[mBEEF] monoclinic Ca₈Te₃SeCl₈ (space group C2/m) (remark: doubtful: it includes the strain energy of another functional's geometry): E_f = -2.14 eV atom⁻¹
[GAM] cubic TiCoCuZn (space group F4̄3m) (remark: doubtful): E_f = -0.06 eV atom⁻¹
[MACE-MPA-0 (machine-learned potential)] hexagonal Ta₄Ir₃ (space group P6/mmm): E_f = -0.43 eV atom⁻¹
[HSE06] tetragonal Na₂TlNbO₄ (space group I4̄2m): E_f = -2.06 eV atom⁻¹
[HSE06] tetragonal Fe₄Ni₅ (space group I4/mmm) (remark: doubtful: it relaxed to a cell whose proportions differ from the given one's by over 8%): E_f = -0.20 eV atom⁻¹
[r²SCAN] cubic ErAuZn₄ (space group F4̄3m): E_f = -0.33 eV atom⁻¹
[LDA] trigonal ordered WSe₁.₂Te₀.₈ (space group P3̄m1) (remark: doubtful: it includes the strain energy of another functional's geometry): E_f = -0.15 eV atom⁻¹
[PET-OMat-S (machine-learned potential)] rhombohedral HfTi₂Cr₂N₅ (space group R3̄m) (remark: not the ground state): E_f = -1.25 eV atom⁻¹
[BEEF-vdW] Ta3Zr2CN4 (space group P3m1): E_f = -0.96 eV atom⁻¹
[r²SCAN+rVV10] rhombohedral Ag₉Al₅Si (space group R3): E_f = 0.07 eV atom⁻¹
[LDA] orthorhombic K₂LiAgBr₂Cl₂ (space group Pmm2) (remark: doubtful: it includes the strain energy of another functional's geometry): E_f = -1.59 eV atom⁻¹
[HSE06] rhombohedral Pb₄HgS₅ (space group R3̄m): E_f = -0.43 eV atom⁻¹
[MACE-MPA-0+D3(BJ) (machine-learned potential)] tetragonal Ca₃Al₂O₆ (space group I4/mmm): E_f = -3.23 eV atom⁻¹; vs lab value: Ca3Al2O6 (Pa-3): formation enthalpy -861 kcal/mol (298 K)
[r²SCAN] monoclinic C₄H₁₄Cl₂CoN₂O₆ (space group P2₁/c): E_f = -0.76 eV atom⁻¹
[rev-vdW-DF2] TiMoS2Te2 (space group P-6m2): E_f = -0.78 eV atom⁻¹
[mBEEF] GdPtPO (space group P4/nmm) (remark: doubtful: it includes the strain energy of another functional's geometry): E_f = -1.96 eV atom⁻¹
[SevenNet-l3i5 (machine-learned potential)] AsSbSTe2 (space group Imm2): E_f = 0.07 eV atom⁻¹
[PBEsol] rhombohedral Cu₁₂Si₅ (space group R32): E_f = -0.04 eV atom⁻¹
[PBEsol] triclinic Fe₃As₂O₈ (space group P1̄): E_f = -1.07 eV atom⁻¹
[PBEsol] monoclinic KTlIn₂Cl₄ (space group P2/m): E_f = -1.11 eV atom⁻¹
[MS-B86bl] trigonal PdPtCoTe₆ (space group P312) (remark: doubtful: it includes the strain energy of another functional's geometry): E_f = -0.38 eV atom⁻¹
[vdW-DF-cx] RhAu4 (space group Immm): E_f = 0.12 eV atom⁻¹
[r²SCAN] rhombohedral ordered AlAs₀.₇₅Sb₀.₂₅ (space group R3m): E_f = -0.50 eV atom⁻¹
[MACE-MPA-0 (machine-learned potential)] monoclinic Ta₅Mo₂ (space group C2/m): E_f = -0.13 eV atom⁻¹